zinc-blende BeSe by AFQMC => cell volume per atom 16.9 Å³ per atom
FeCu4S4 (No. 121), under an applied pressure of 4.5 GPa by PBEsol => cell volume per atom 15.4 Å³ per atom
AuCu2VSe4 (No. 111) by r2SCAN => cell volume per atom 23.4 Å³ per atom
MgCu2SnSe3Te (No. 8) by SevenNet-l3i5 (machine-learned potential) => cell volume per atom 26.2 Å³ per atom
Ga3AlN3As (No. 6) by PBEsol => cell volume per atom 13.5 Å³ per atom
Zn3NCl2I (Pm) by PBEsol+D3(BJ) => cell volume per atom 20.3 Å³ per atom
Mg5Zn (No. 189) by vdW-DF3-opt1 => cell volume per atom 20.4 Å³ per atom
CrHfAs2 (No. 164) by r2SCAN => cell volume per atom 18.5 Å³ per atom
ZrAuCu4 (No. 216) by OFR2 => cell volume per atom 13.6 Å³ per atom
Sc4As3Te (No. 65) by r2SCAN => cell volume per atom 21.7 Å³ per atom
SrPt4Ag (F-43m) by PBEsol => cell volume per atom 18.1 Å³ per atom
ZrTiAg (No. 123) by r²SCAN-L => cell volume per atom 19.3 Å³ per atom
SnTiO3 (No. 11) by r²SCAN+rVV10 => cell volume per atom 14.0 Å³ per atom
Zr3VO (Pm-3m) by HSE06 => cell volume per atom 17.2 Å³ per atom
CsRbLa2O4 (P-6m2) by PBEsol => cell volume per atom 19.9 Å³ per atom
Ba3Au2Cd2As4 (No. 164) by HSE06 => cell volume per atom 27.6 Å³ per atom